At the DFT (r2SCAN) level, CuCd2Zn4AlS8 (P-42m) shows a calculated density of 4.20 g/cm³ and an energy relative to competing phases of 17 meV atom⁻¹. According to an independent-particle absorption spectrum (r2SCAN+rVV10, shifted to HSE06's gap), YCsS₂ (R3̄m) (gap: HSE06, wavelength: 589, thickness: 500) has a calculated absorption onset offset E_onset − Eg of 0.62 eV, a RI at 589 nm of 2.25 and a Δn(589 nm) of 0.059. At the DFT (r2SCAN) level, defect chalcopyrite Ga₂HgS₄ (I4̄) shows a formation energy per atom of -0.67 eV atom⁻¹. According to DFT (PBEsol), Al₉Co₂La (P6/mmm) (elements: metals) has an energy cost of the most favourable interchange of two atoms of different species of 3.19 eV.